First-principles data

According to r²SCAN+rVV10, C19H19NO (Cc) has a N quadrupolar coupling constant C_Q (absolute value) of 4.85 MHz and a maximum nitrogen nuclear quadrupole resonance (NQR) frequency of 4.03 MHz.

According to r²SCAN shifted to the HSE06 gap, InMgFrF6 (Imma) has a threshold energy for direct absorption of 1 per micrometer of 7.10 eV, a calculated blueshift of the absorption onset from the bandgap of 0.30 eV, a threshold energy for direct absorption of 10 per micrometer of 8.28 eV, an α_direct at λ = 589 nm of 0.00 per μm and a theoretical maximum power conversion efficiency of a 0.5 μm thick solar cell from direct absorption of 0.0 %.